First-principles data

1. MnMg4S5 (P3m1): DFT-PBEsol maximum site-projected spin moment 4.220 μB